- the reaction Ni(CH2CHCH2)2* → Ni(CH2CHCH2)(CH2CHCH)* + H* on Ni-terminated δ-Ni2Si(100) (axes b < a < c) precovered with 6.7 CH3 per nm², 1.05 nm² cell: rev-vdW-DF2 (remark: this method missed its lab check on clean surfaces' barriers; the surface itself rearranges; the layer rearranges into a higher form than its reference, and a lower one may exist; getting through the layer probably has a higher barrier; it binds differently on the clean surface) ΔΔE_TS (covered − clean, each vs. gas phase) 2.69 eV
- elementary step CH₃CH₂OH* → CH₃CH₂O* + H* on C₆H₆-covered Mo(110) with 1.7 preadsorbed C₆H₆ per nm², cell cross-section 1.75 nm^2: RPBE//rev-vdW-DF2 (remark: the clean surface's cell may differ in width) ΔΔE_TS (covered − clean, each vs. gas phase) 0.24 eV
- surface reaction Al(CH₃)₂Cl* → Al(CH₃)₂* + Cl* on the (110) face of NiAl with mixed Al–Ni termination and 2.4 preadsorbed OCH(CH3)CH2N(CH3)2 per nm², 1.64 nm² cell, dmap: 1-dimethylamino-2-propoxide: rev-vdW-DF2 (remark: this method missed its lab check on clean surfaces' barriers; the layer has a lower arrangement that the search missed; the clean surface's cell may differ in width) ΔΔE_TS (covered − clean, each vs. gas phase) 0.56 eV
- reaction Ru(hfac)2(CO)2* → Ru(CF3C(O)CC(CF3)O)(hfac)(CO)2* + H* on Ru(0001) precovered with 23.9 B per nm², 1.59 nm² cell, hfac: hexafluoroacetylacetonate: optB88-vdW//rev-vdW-DF2 (remark: the same calculation in rev-vdW-DF2 missed its lab check on clean surfaces' barriers; the barrier may be too high, as the path starts above the reactants' lowest state; the search may have missed a lower arrangement of the layer; the clean surface was searched harder than the layer) ΔΔE_TS (covered − clean, each vs. gas phase) 2.23 eV
- the reaction Ru(acac)3* → Ru(CH3C(O)CC(CH3)O)(acac)2* + H* on Al-terminated RuAl(100) precovered with 14.9 Al per nm², 1.61 nm² cell, acac: acetylacetonate: rev-vdW-DF2 (remark: this method missed its lab check on clean surfaces' barriers; the barrier may be far too high, as the path may not begin at the reactant's lowest pose; the layer is metastable; the barrier may be too low, as DFT didn't follow the whole path; it binds differently on the clean surface) ΔΔE_TS (covered − clean, each vs. gas phase) -0.62 eV
- SiH₂Cl₂(ads) → SiHCl₂(ads) + H(ads) on iPr-amd-precovered (1.3 nm⁻²) Co/Si-terminated CoSi(100), 1.56 nm² cell, iPr-amd: N,N'-diisopropylacetamidinate: r2SCAN+rVV10//rev-vdW-DF2 (remark: the same calculation in rev-vdW-DF2 missed its lab check on clean surfaces' barriers; the slab's lower magnetic state isn't used; the clean surface's value is doubtful; the clean surface's cell may differ in width) ΔΔE_TS (covered − clean, each vs. gas phase) -0.20 eV
- elementary reaction MoCl₄* → MoCl₃* + Cl* on Si-terminated MoSi₂(112) (tetragonal phase) at a preadsorbed Si coverage of 16.9 nm⁻², cell cross-section 1.24 nm^2: optB88-vdW//rev-vdW-DF2 (remark: the same calculation in rev-vdW-DF2 missed its lab check on clean surfaces' barriers; the layer has a lower arrangement that the search missed; the surface itself rearranges; counts from the reactant's rearranged layer; the barrier may be too low, as DFT didn't follow the whole path; the clean surface's value is doubtful) ΔΔE_TS (covered − clean, each vs. gas phase) -0.05 eV
- reaction HCOOH* → HCO* + OH* on Rh(211) precovered with 1.7 hfac per nm², 1.78 nm² cell, hfac: hexafluoroacetylacetonate: rev-vdW-DF2 (remark: this method missed its lab check on clean surfaces' barriers; the layer has a lower arrangement that the search missed; the search may have missed a lower arrangement of the layer; the clean surface's cell may differ in width) ΔΔE_TS (covered − clean, each vs. gas phase) 0.01 eV
- the reaction SiH2Cl2* → SiH2Cl* + Cl* on Si-terminated NbSi2(10-12) precovered with 7.8 CH3O per nm², 1.53 nm² cell: r2SCAN+rVV10//rev-vdW-DF2 (remark: the same calculation in rev-vdW-DF2 missed its lab check on clean surfaces' barriers; the surface itself rearranges; the layer rearranges into a higher form than its reference, and a lower one may exist; only an estimate, as no saddle converged; it binds differently on the clean surface; further bonds break past the saddle) ΔΔE_TS (covered − clean, each vs. gas phase) 2.10 eV
- SiH₂Cl₂* → SiHCl₂* + H* elementary reaction on Si-terminated PtSi ((011) facet, axes b < a < c) with an Cl precoverage of 6.3 per nm², cell cross-section 1.58 nm^2: r2SCAN+rVV10//rev-vdW-DF2 (remark: the same calculation in rev-vdW-DF2 missed its lab check on clean surfaces' barriers; the surface itself rearranges; it binds differently on the clean surface) ΔΔE_TS (covered − clean, each vs. gas phase) 0.76 eV
- Co(CO)₃(NO)* dissociation to Co(CO)₂(NO)* and CO* on the Si-terminated CoSi₂(111) surface at a precoverage of 8.1 Cl nm⁻², cell cross-section 1.12 nm^2: r2SCAN+rVV10//rev-vdW-DF2 (remark: the same calculation in rev-vdW-DF2 missed its lab check on clean surfaces' barriers; the surface itself rearranges; the clean surface's value is doubtful) ΔΔE_TS (covered − clean, each vs. gas phase) 1.26 eV
- elementary step Al(CH₃)₂Cl* → Al(CH₃)₂* + Cl* on the Cl-precovered (10.0 per nm²) Al-terminated Al₃Ti(110) surface, cell cross-section 1.4 nm^2: rev-vdW-DF2 (remark: this method missed its lab check on clean surfaces' barriers; the surface itself rearranges; counts from the reactant's rearranged layer; may include a further rebuilding of the surface; the clean surface's value is doubtful) ΔΔE_TS (covered − clean, each vs. gas phase) 3.54 eV
- TaI₅* → TaI₄* + I* on Al₃Ta(110), Al-terminated, 3.6 CH₃CH(CH₂)CH₃ nm⁻² precoverage, cell cross-section 1.4 nm^2: r2SCAN+rVV10//rev-vdW-DF2 (remark: the same calculation in rev-vdW-DF2 missed its lab check on clean surfaces' barriers; the layer rearranges into a higher form than its reference, and a lower one may exist; it binds differently on the clean surface; the top lies below the separated reactants or products) ΔΔE_TS (covered − clean, each vs. gas phase) 1.86 eV
- reaction SiH3CH3* → CH3* + SiH3* on Si-terminated MnP-type RhSi(011) (axes b < a < c) precovered with 10.1 F per nm², cell cross-section 1.58 nm^2: RPBE//rev-vdW-DF2 (remark: the layer has a lower arrangement that the search missed; the saddle has no imaginary mode on a rigid slab; the surface itself rearranges; counts from the reactant's rearranged layer; the top may be too high, as its layer is in a higher form than the reactant's; may include a further rebuilding of the surface; it binds differently on the clean surface) ΔΔE_TS (covered − clean, each vs. gas phase) -0.03 eV
- H abstraction step Ir(N,N′-dimethylacetamidinate)(CO)₂* → Ir(CH₃NC(CH₃)NCH₂)(CO)₂* + H* on iridium(111) at a CN precoverage of 6.2 nm⁻², 1.61 nm² cell, Me-amd: N,N'-dimethylacetamidinate: r2SCAN+rVV10//rev-vdW-DF2 (remark: the same calculation in rev-vdW-DF2 missed its lab check on clean surfaces' barriers; the layer rearranges into a higher form than its reference, and a lower one may exist; the search may have missed a lower arrangement of the layer; it binds differently on the clean surface; the clean surface's cell may differ in width) ΔΔE_TS (covered − clean, each vs. gas phase) 0.78 eV
- elementary step SiH₂I₂* → SiH₂I* + I* on RuSi(110) (CsCl structure, Ru/Si termination) precovered with 12.3 F nm⁻², cell cross-section 0.97 nm^2: rev-vdW-DF2 (remark: this method missed its lab check on clean surfaces' barriers; the layer has a lower arrangement that the search missed; the surface itself rearranges; counts from the reactant's rearranged layer; the top may be too high, as its layer is in a higher form than the reactant's; may include a further rebuilding of the surface; only an estimate, as no saddle converged; it binds differently on the clean surface; the clean surface's value is doubtful; further bonds break past the saddle) ΔΔE_TS (covered − clean, each vs. gas phase) 2.62 eV
- reaction Ti(CH3)2Cp2* → Ti(cyclo[CCHCHCHCH])(CH3)2(Cp)* + H* on Si-terminated C54-TiSi2(111) precovered with 7.7 CH3 per nm², cell cross-section 1.82 nm^2: r2SCAN+rVV10//rev-vdW-DF2 (remark: the same calculation in rev-vdW-DF2 missed its lab check on clean surfaces' barriers; the surface itself rearranges; the clean surface was searched harder than the layer) ΔΔE_TS (covered − clean, each vs. gas phase) 1.67 eV
- the reaction WCl6* → WCl5* + Cl* on Si-terminated tetragonal WSi2(112) precovered with 6.4 Cl per nm², 1.24 nm² cell: r2SCAN+rVV10//rev-vdW-DF2 (remark: the same calculation in rev-vdW-DF2 missed its lab check on clean surfaces' barriers; the layer has a lower arrangement that the search missed; the barrier may be too high, as the path starts above the reactants' lowest state; the surface itself rearranges; the layer rearranges into a higher form than its reference, and a lower one may exist; may include a further rebuilding of the surface; it binds differently on the clean surface) ΔΔE_TS (covered − clean, each vs. gas phase) 2.24 eV
- reaction Sc(Me-amd)Cp2* → ScCp2* + Me-amd* on Al/Sc-terminated Al3Sc(111) precovered with 2.0 (Cp) per nm², 2.03 nm² cell, Me-amd: N,N'-dimethylacetamidinate: optB88-vdW//rev-vdW-DF2 (remark: the same calculation in rev-vdW-DF2 missed its lab check on clean surfaces' barriers; the barrier may be too high, as the path starts above the reactants' lowest state; the layer rearranges into a higher form than its reference, and a lower one may exist; DFT didn't follow the whole path; the clean surface's value is doubtful; it binds differently on the clean surface) ΔΔE_TS (covered − clean, each vs. gas phase) 2.39 eV
- Si₂H₆* → 2 SiH₃* reaction on the mixed nickel/silicon-terminated NiSi(111) carrying 8.6 CO nm⁻², cell cross-section 1.16 nm^2: r2SCAN+rVV10//rev-vdW-DF2 (remark: the same calculation in rev-vdW-DF2 missed its lab check on clean surfaces' barriers; the saddle has no imaginary mode on a rigid slab; the surface itself rearranges; the layer rearranges into a higher form than its reference, and a lower one may exist; DFT didn't follow the whole path; it binds differently on the clean surface) ΔΔE_TS (covered − clean, each vs. gas phase) 1.55 eV
- reaction H₂* + Cl* → HCl* + H* on Al/Co-terminated CoAl(110) precovered with 7.7 Cl per nm², cell cross-section 0.91 nm^2: r2SCAN+rVV10//rev-vdW-DF2 (remark: the same calculation in rev-vdW-DF2 missed its lab check on clean surfaces' barriers; the energy of spin polarization is rev-vdW-DF2's; DFT didn't follow the whole path; the slab's lower magnetic state isn't used; the clean surface's value is doubtful; it binds differently on the clean surface) ΔΔE_TS (covered − clean, each vs. gas phase) 0.15 eV
- reaction SiH3CH3* → CH3* + SiH3* on Si-terminated NiSi2(111) precovered with 5.2 CH3 per nm², cell cross-section 1.15 nm^2: r2SCAN+rVV10//rev-vdW-DF2 (remark: the same calculation in rev-vdW-DF2 missed its lab check on clean surfaces' barriers; it binds differently on the clean surface) ΔΔE_TS (covered − clean, each vs. gas phase) 0.24 eV
- reaction Cu(hfac)(cod)* → Cu(hfac)* + cod* on Al-terminated θ-CuAl2(001) precovered with 15.9 Al per nm², 1.83 nm² cell, cod: 1,5-cyclooctadiene, hfac: hexafluoroacetylacetonate: r2SCAN+rVV10//rev-vdW-DF2 (remark: the same calculation in rev-vdW-DF2 missed its lab check on clean surfaces' barriers; the saddle has no imaginary mode on a rigid slab; the surface itself rearranges; it binds differently on the clean surface) ΔΔE_TS (covered − clean, each vs. gas phase) -0.15 eV